Simulation summary

We ran DFT (r2SCAN) on In3AlAs4 in Cm and found that its ⟨dNN⟩ (As site, 4-fold coordination) is 2.598 Å.

When Ga4AlAs5 in Cm is calculated with DFT-PBE, the ⟨dNN⟩ (As site, 4-fold coordination) is 2.489 Å.

When In5GaAl2As6Sb2 in Pm is calculated with DFT (r2SCAN), the ⟨dNN⟩ (As site, 4-fold coordination) is 2.595 Å.

We ran DFT-PBE on As4O4SeTe in C2/m and found that its ⟨dNN⟩ (As site, 4-fold coordination) is 2.259 Å.

We ran DFT-PBE on AgAsO3 in C2/c and found that its ⟨dNN⟩ (As site, 4-fold coordination) is 1.736 Å.

We ran DFT-PBE on In3GaAs4 in Cm and found that its ⟨dNN⟩ (As site, 4-fold coordination) is 2.635 Å.

We ran DFT-PBEsol on In2Ga3AlAs6 in Cm and found that its ⟨dNN⟩ (As site, 4-fold coordination) is 2.517 Å.